Calculated properties

When RbAlHf2S4O2 in Cmmm is calculated with SevenNet-l3i5+D3(BJ) (machine-learned potential), the bulk modulus K is 92 GPa.
We ran r2SCAN on the (10-10) CoCuSn2 surface in P-3m1, trigonal (13.8 Å thin film) and found that its surface energy γ is 1.16 J/m2.
We ran PBEsol on the (110) surface of ScVMnCo in P4mm (6.2 Å film) (remark: doubtful) and found that its mean distance to the closest neighbouring atom is 2.400 angstrom, its slab thickness between the outermost nuclei is 4.792 angstrom and its minimum distance between any two atoms is 2.255 angstrom.
When InAl2P3 in Imm2 is calculated with PBE, the cell volume per atom is 22.5 A^3/atom.
When HfSnSiGeO8 in Cmm2, orthorhombic is calculated with MACE-MPA-0 (machine-learned potential), the ΔEf is -2.43 eV atom⁻¹.
We ran PBE on the (100) BaBiO2Cl surface in Cmcm, orthorhombic (11.6 Å thin film) (remark: doubtful: it includes the strain energy of another functional's geometry) and found that its surface energy γ is 0.79 J/m2.
When the (0001) ordered Si0.5Sn0.5 surface in R-3m, rhombohedral (hydrogen-terminated film, 6.9 Å thick) is calculated with HSE06@PBE, the theoretical bandgap energy is 1.36 eV.
When the (11-20) surface of KBiS2 in R-3m (6.2 Å film) is calculated with HSE06@PBE, the ionization potential is 4.62 eV.